## NbTa₂P, thin film exposing the (010) face, ~14 Å thick, indexed on the ordered crystal's axes, outermost Nb replaced by Zr
hybrid DFT (HSE06) results
DOS near E_F (about ±0.2 eV): 0.507 states/eV per atom

## Y₃AsS₂ (P3̄m1), (101̄0)-oriented surface, slab thickness = 6.8 Å
vdW-DF2 results
DOS near E_F (about ±0.2 eV): 0.540 states/eV per atom